Computed values

Compound & Space group & Method & Remark & Formation energy [eV/atom] \\
\hline
AuCuHgSnS4 & I-4 & PET-OMAD-S (machine-learned potential) & - & -0.23 \\
Cd2Zn2SeTe3 & P-4m2 & DFT (LDA) & - & -0.40 \\
Ga3AlN3P & P3m1 & DFT-r2SCAN & - & -0.51 \\
Ba4LiZn3Ge4 & I-42m & DFT (LDA) & doubtful: it includes the strain energy of another functional's geometry & -0.52 \\
Ga7N2P4As & R3m & DFT-r2SCAN & - & -0.31 \\
CdHg3S4 & P-43m & PET-OMat-S (machine-learned potential) & - & -0.25 \\
SrRu2As2 & I4/mmm & PET-OMat-S (machine-learned potential) & - & -0.64 \\
MoPt & Pmma & MACE-MPA-0 (machine-learned potential) & - & -0.33 \\
TiZnIn2 & P4/mmm & DFT-r2SCAN & - & -0.18 \\
Ga5N4P & Imm2 & DFT-PBEsol & - & -0.42 \\
Pb4ZnS2Te3 & R3m & r2SCAN+rVV10 & - & -0.37 \\
Tl2AsBi & I-42d & DFT-HSE06 & - & 0.12 \\